First-principles data

LDA predicts that VNbO4 (space group F222) (remark: doubtful: the cell and its end members may not have kept one structure) has an enthalpy of mixing ΔH_mix from the I41/amd end members NbO2 and VO2 of -3.574 meV/atom.